When the reaction Ru(tmm)(CO)3 → Ru(tmm)(CO)2* + CO* (Ru(tmm)(CO)3 = tricarbonyl(trimethylenemethane)ruthenium) at a full inhibitor layer of 1,2-ethanedithiol (bound by ethanedithiol → C2H5S2* + ½ H2; 3.2 per nm²) on clean (0001) surface of ruthenium (1.57 nm² cell, gas at 10 Pa) is calculated with transition-state theory on optB88-vdW//r²SCAN+rVV10 (remark: not checked against measurements; from a constrained structure, not a true saddle; the inhibitors move aside, over an unknown barrier; the top may be a constrained point on the way into the layer; with estimated vibrations), the kB T² d ln k/dT for the reaction from the adsorbed state at 250 °C is 0.23 eV, the log k (base 10, k in s⁻¹) for the surface reaction from the adsorbed state at 250 °C is 10.6, the log10(k_−1/s⁻¹) for the reverse step at 250 °C is 1.9 and the log10 of the forward rate per site in s⁻¹ at 250 °C, ignoring the reverse reaction is 1.2. We ran r²SCAN+rVV10 on the reaction O-H* + ZrCl4 → O-ZrCl3* + HCl at a full inhibitor layer of butanethiol (bound by BuSH + OH* → C4H9S* + H2O; 3.3 per nm²), less one molecule per cell, on amorphous HfO2 with 6.7×10¹⁴ OH/cm² (1.19 nm² cell) (remark: not checked against measurements; an unconfirmed saddle; one patch of a glass that a learned potential made) and found that its transition-state energy relative to the separated reactants is -0.72 eV, its activation energy Ea referenced to the adsorbed state is 0.98 eV and its inhibitor-induced shift in transition-state energy (inhibited minus uninhibited surface, each at its best site) is 0.95 eV. We ran transition-state theory on ωB97M-V//r²SCAN+rVV10 on bis(ethylcyclopentadienyl)ruthenium adsorbed on a full inhibitor layer of (dimethylamino)trimethylsilane (bound by SiMe3(NMe2) → SiC3H9* + C2H6N*; 0.7 per nm²) on dried amorphous SiO2, with strained, exposed Si and 1.4 free OH per nm² (1.45 nm² cell) (remark: not checked against measurements; one patch of a glass that a learned potential made; the slab has a lower form; with estimated vibrations) and found that its Arrhenius activation energy for molecular desorption (250 °C) is 1.03 eV, its base-10 logarithm of the rate constant for desorption of the intact molecule in s⁻¹ at 150 °C is 6.0, its base-10 logarithm of the rate constant for desorption of the intact molecule in s⁻¹ at 250 °C is 8.3 and its base-10 logarithm of the rate constant for desorption of the intact molecule in s⁻¹ at 350 °C is 9.9. We ran transition-state theory on r²SCAN+rVV10 (no better than guessing on published processes) on the initial uptake of bis(cyclopentadienyl)dimethylhafnium with no inhibitor on clean (111) surface of copper in comparison with amorphous HfO2 bearing 6.7 OH per square nanometer (precursor at 10 Pa) (remark: this method missed its lab check on sticking probabilities; first steps on ideal surfaces, not a film's selectivity; one patch of a glass that a learned potential made; the limits are for a further step that takes 1 s or no time; this approach missed its lab check on selectivity; uptake on Cu(111) may be too high) and found that its minimum log10 ratio of the uptake rate on Cu(111) to that on HfO2 at 150 °C is -4.5, its minimum log10 ratio of the uptake rate on Cu(111) to that on HfO2 at 250 °C is -3.2, its minimum log10 ratio of the uptake rate on Cu(111) to that on HfO2 at 350 °C is -2.4, its orders of magnitude by which uptake on Cu(111) is faster than on HfO2 at 150 °C, upper limit is -0.5, its orders of magnitude by which uptake on Cu(111) is faster than on HfO2 at 250 °C, upper limit is -0.3 and its orders of magnitude by which uptake on Cu(111) is faster than on HfO2 at 350 °C, upper limit is -0.1. We ran r²SCAN+rVV10 on the reaction HfCl4 → HfCl3* + Cl* at a full inhibitor layer of benzoic acid (bound by PhCOOH → C7H5O2* + ½ H2; 2.0 per nm²) on clean (110) surface of tungsten (1.48 nm² cell) (remark: not checked against measurements; the inhibitors move aside, over an unknown barrier) and found that its reaction energy before product desorption, relative to the separated reactants is -0.84 eV. When bis(cyclopentadienyl)ruthenium adsorbed on β-Si3N4(0001) (surface coverage per nm²: 6.0 Cl, 6.0 NH) (1.50 nm² cell) is calculated with ωB97M-V//r²SCAN+rVV10 (remark: not checked against measurements), the molecular ΔE_ads (negative for binding) is -0.52 eV. We ran transition-state theory on rev-vdW-DF2//r²SCAN+rVV10 on the reaction Ru(tmm)(CO)3 → Ru(tmm)(CO)2* + CO* (Ru(tmm)(CO)3 = tricarbonyl(trimethylenemethane)ruthenium) at a full inhibitor layer of isopropanol (bound by iPrOH → C3H7O* + ½ H2; 5.0 per nm²) on bare (100) face of TiN (1.78 nm² cell, gas at 10 Pa) (remark: not checked against measurements; its electronic state is in doubt; the product can fall back, so it assumes a further step that takes 1 s; with estimated vibrations) and found that its log10 of the net rate per site in s⁻¹ at 150 °C, ignoring competing reactions is -26.6, its log10 of the net rate per site in s⁻¹ at 250 °C, ignoring competing reactions is -22.2 and its log10 of the net rate per site in s⁻¹ at 350 °C, ignoring competing reactions is -20.5. When bis(ethylcyclopentadienyl)ruthenium adsorbed on a full inhibitor layer of bis(dimethylamino)dimethylsilane (bound by SiMe2(NMe2)2 + H* → SiC4H12N* + C2H7N; 1.9 per nm²) on disordered RuO2/Ru(0001) with 3.8 OH nm⁻², a stand-in for ruthenium's native oxide (1.57 nm² cell) is calculated with rev-vdW-DF2//r²SCAN+rVV10 (remark: not checked against measurements; its electronic state is in doubt; one patch of a glass that a learned potential made), the molecular ΔE_ads (negative for binding) is -0.68 eV. When (cyclopentadienyl)tris(dimethylamido)hafnium adsorbed on a full inhibitor layer of thiophene (bound by thiophene → C4H3S* + ½ H2; 4.7 per nm²), less one molecule per cell, on clean (111) surface of copper (1.48 nm² cell, gas at 10 Pa) is calculated with transition-state theory on r²SCAN+rVV10 (remark: not checked against measurements; the inhibitors move aside, over an unknown barrier; with estimated vibrations), the lg θeq for molecular adsorption at 250 °C, with no reactions considered is -8.0. When MoO2Cl2 adsorbed on a full inhibitor layer of (dimethylamino)trimethylsilane (bound by SiMe3(NMe2) + H* → SiC3H9* + C2H7N; 2.8 per nm²) on wurtzite-phase ZnO(0001) hydroxylated to a coverage of 5.6 bridge-bonded OH per nm² (1.44 nm² cell, gas at 10 Pa) is calculated with transition-state theory on HSE06-D3(BJ)//r²SCAN+rVV10 (remark: not checked against measurements; the polar slab has an unscreened field; with estimated vibrations), the lg θeq for molecular adsorption at 400 °C, with no reactions considered is -10.6. We ran rev-vdW-DF2//r²SCAN+rVV10 on the reaction Mo(NMe2)3* + H2 → MoH(NMe2)2* + HNMe2 on amorphous MoO3 with 4.1 OH per nm² (a model of molybdenum's native oxide), carrying the product of O-H* + Mo(NMe2)4 → O-Mo(NMe2)3* + HNMe2 (1.46 nm² cell) (remark: not checked against measurements; a spin crossing wasn't calculated; its electronic state is in doubt; one patch of a glass that a learned potential made; the precursor's own reaction is doubtful) and found that its transition-state energy relative to the separated reactants is 0.84 eV. When methoxo(methyl)bis(methylcyclopentadienyl)hafnium adsorbed on 4H-SiC(0001) surface with each outermost Si atom capped by a single H (0.98 nm² cell) is calculated with transition-state theory on HSE06-D3(BJ)//r²SCAN+rVV10 (remark: not checked against measurements; on the hexagonally stacked one of this polytype's two terraces), the base-10 logarithm of the rate constant for desorption of the intact molecule in s⁻¹ at 150 °C is 9.4, the base-10 logarithm of the rate constant for desorption of the intact molecule in s⁻¹ at 250 °C is 11.1, the base-10 logarithm of the rate constant for desorption of the intact molecule in s⁻¹ at 350 °C is 12.2 and the base-10 logarithm of the rate constant for desorption of the intact molecule in s⁻¹ at 450 °C is 12.9. When the reaction [C5H14NSi]* + HfCl4 → Cl* + [C5H14NSi]HfCl3* at a full inhibitor layer of (dimethylamino)trimethylsilane (bound by SiMe3(NMe2) → SiC5H14N* + ½ H2; 1.9 per nm²) on clean distorted cubic-phase TaN(100) (1.54 nm² cell) is calculated with rev-vdW-DF2//r²SCAN+rVV10 (remark: not checked against measurements; from a constrained structure, not a true saddle; its electronic state is in doubt; other bonds change too; the ideal slab's distortion is peculiar to this cell; the true top may be higher), the transition-state energy relative to the separated reactants is 1.64 eV and the activation energy Ea referenced to the adsorbed state is 3.85 eV. We ran optB88-vdW//r²SCAN+rVV10 on the reaction [C5H14NSi]* + CoCp(CO)2 → C5H5* + [C5H14NSi]Co(CO)2* (CoCp(CO)2 = dicarbonyl(cyclopentadienyl)cobalt) at a full inhibitor layer of (dimethylamino)trimethylsilane (bound by SiMe3(NMe2) → SiC5H14N* + ½ H2; 2.0 per nm²), less one molecule per cell, on clean (0001) surface of cobalt (1.47 nm² cell) (remark: not checked against measurements; from a constrained structure, not a true saddle) and found that its transition-state energy relative to the separated reactants is -0.09 eV and its activation energy Ea referenced to the adsorbed state is 2.63 eV. We ran optB88-vdW//r²SCAN+rVV10 on the reaction O-H* + MoO2Cl2 → O-MoO2Cl* + HCl at a full inhibitor layer of (dimethylamino)trimethylsilane (bound by SiMe3(NMe2) + H* → SiC3H9* + C2H7N; 2.3 per nm²) on hydroxylated rutile SnO2(110), with 4.7 terminal OH and 4.7 bridging OH per nm² (1.29 nm² cell) (remark: not checked against measurements; from a constrained structure, not a true saddle; sensitive to the slab's thickness; the products lie above the transition state) and found that its transition-state energy relative to the separated reactants is 0.41 eV and its inhibitor-induced shift in transition-state energy (inhibited minus uninhibited surface, each at its best site) is 0.55 eV. We ran HSE06-D3(BJ)//r²SCAN+rVV10 on the reaction Ru(C5H5)Et(CO)* + H2 → RuHEt(CO)* + CpH on AlN(0001), with NH2 on three in four of the top Al atoms and NH3 on the rest, carrying the product of RuCpEt(CO)2 → Ru(C5H5)Et(CO)* + CO (1.00 nm² cell) (remark: not checked against measurements; the polar slab has an unscreened field; the precursor's own reaction is doubtful) and found that its activation energy Ea referenced to the adsorbed state is 0.85 eV, its transition-state energy relative to the separated reactants is 0.75 eV and its net reaction energy with reactants and products at infinite separation is 1.10 eV.